Simulation summary

- Sr2ScO3Cl [P-421m]: r2SCAN+rVV10 crystallographic density Dx 4.34 g/cm³, decomposition energy (negative if stable) -27 meV atom⁻¹, cohesion energy 5.96 eV per atom
- Co6RhPt [Fm-3m]: r²SCAN crystallographic density Dx 11.22 g/cm³, decomposition energy (negative if stable) 28 meV atom⁻¹, cohesion energy 4.97 eV per atom, electronic density of states at the Fermi level N(EF) 0.69 per eV per atom
- PtSiSb2 [P31]: r2SCAN+rVV10 crystallographic density Dx 8.41 g/cm³, decomposition energy (negative if stable) 68 meV atom⁻¹, cohesion energy 4.46 eV per atom, electronic density of states at the Fermi level N(EF) 0.01 per eV per atom
- MnSb2Se5 [P21/c]: r2SCAN+rVV10 crystallographic density Dx 5.81 g/cm³, decomposition energy (negative if stable) 30 meV atom⁻¹, cohesion energy 3.23 eV per atom, electronic density of states at the Fermi level N(EF) 0.16 per eV per atom
- AlRuVO5 [Cc]: r2SCAN+U crystallographic density Dx 5.59 g/cm³, decomposition energy (negative if stable) 53 meV atom⁻¹
- Ca3MnGe4As2 [P-3m1]: r²SCAN crystallographic density Dx 4.30 g/cm³, decomposition energy (negative if stable) 78 meV atom⁻¹, cohesion energy 3.75 eV per atom, electronic density of states at the Fermi level N(EF) 0.28 per eV per atom
- Hf2PtSi2 [P21/m], spin-paired calculation: r²SCAN crystallographic density Dx 12.27 g/cm³, cohesion energy 6.51 eV per atom, electronic density of states at the Fermi level N(EF) 0.361 per eV per atom
- Ti3B [P21/m]: r²SCAN crystallographic density Dx 4.58 g/cm³, decomposition energy (negative if stable) 18 meV atom⁻¹, cohesion energy 5.49 eV per atom, electronic density of states at the Fermi level N(EF) 0.55 per eV per atom
- Cu3TaO4 [C2/c]: r²SCAN crystallographic density Dx 6.95 g/cm³, decomposition energy (negative if stable) 35 meV atom⁻¹, cohesion energy 5.48 eV per atom
- Co6AlGe [P4/mmm]: r²SCAN crystallographic density Dx 8.32 g/cm³, decomposition energy (negative if stable) 27 meV atom⁻¹, cohesion energy 4.61 eV per atom, electronic density of states at the Fermi level N(EF) 0.39 per eV per atom
- CuSn2Bi3 [Imm2]: r2SCAN+rVV10 crystallographic density Dx 7.50 g/cm³, decomposition energy (negative if stable) 172 meV atom⁻¹, cohesion energy 2.95 eV per atom, electronic density of states at the Fermi level N(EF) 0.16 per eV per atom
- ordered In0.5Ga1.5Se3 [P32]: r2SCAN+rVV10 crystallographic density Dx 5.15 g/cm³, decomposition energy (negative if stable) 11 meV atom⁻¹, cohesion energy 3.48 eV per atom
- ScPdAs [F-43m]: r²SCAN crystallographic density Dx 6.64 g/cm³, decomposition energy (negative if stable) 70 meV atom⁻¹, cohesion energy 4.81 eV per atom
- Pb5Ti6GeO18 [P4mm]: r2SCAN+rVV10 crystallographic density Dx 7.29 g/cm³, cohesion energy 5.91 eV per atom
- Sn(OH)Br [P42/nmc]: r2SCAN+rVV10 crystallographic density Dx 4.19 g/cm³, decomposition energy (negative if stable) 29 meV atom⁻¹, cohesion energy 3.59 eV per atom
- Nb3Ge5 [C2/c]: r²SCAN crystallographic density Dx 7.95 g/cm³, decomposition energy (negative if stable) 49 meV atom⁻¹, cohesion energy 5.15 eV per atom, electronic density of states at the Fermi level N(EF) 0.36 per eV per atom
- TiCu3Si3 [C2/m]: r²SCAN crystallographic density Dx 5.89 g/cm³, decomposition energy (negative if stable) 42 meV atom⁻¹, cohesion energy 4.57 eV per atom, electronic density of states at the Fermi level N(EF) 0.27 per eV per atom
- MgHfS2 [P63/mmc]: r2SCAN+rVV10 crystallographic density Dx 6.49 g/cm³, decomposition energy (negative if stable) 112 meV atom⁻¹, cohesion energy 5.28 eV per atom
- GdInO2 [P3m1]: r²SCAN crystallographic density Dx 7.55 g/cm³, decomposition energy (negative if stable) 50 meV atom⁻¹, cohesion energy 5.69 eV per atom, electronic density of states at the Fermi level N(EF) 0.08 per eV per atom
- CrFeAs [P-62m]: r²SCAN crystallographic density Dx 6.97 g/cm³, decomposition energy (negative if stable) 127 meV atom⁻¹, cohesion energy 3.82 eV per atom, electronic density of states at the Fermi level N(EF) 0.70 per eV per atom
- YFe2BeSi [I4mm]: r²SCAN crystallographic density Dx 5.43 g/cm³, decomposition energy (negative if stable) 124 meV atom⁻¹, cohesion energy 4.69 eV per atom, electronic density of states at the Fermi level N(EF) 0.50 per eV per atom
- Sn2VO3 [P-1]: r2SCAN+U+rVV10 crystallographic density Dx 5.76 g/cm³, electronic density of states at the Fermi level N(EF) 0.143 per eV per atom
- RhAu3Sb2 [P21/c]: r2SCAN+rVV10 crystallographic density Dx 13.00 g/cm³, decomposition energy (negative if stable) 137 meV atom⁻¹, cohesion energy 3.93 eV per atom, electronic density of states at the Fermi level N(EF) 0.35 per eV per atom
- Bi2ZrSnS6 [Pmn21]: r2SCAN+rVV10 crystallographic density Dx 5.35 g/cm³, decomposition energy (negative if stable) 24 meV atom⁻¹, cohesion energy 4.15 eV per atom